formula & symmetry & functional & remark & hole mass (harmonic mean over directions) [m_e] \\
\hline
trigonal Ga$_{2}$Zn$_{2}$O$_{5}$ & P-3m1 & r2SCAN+rVV10 & doubtful & 1.310 \\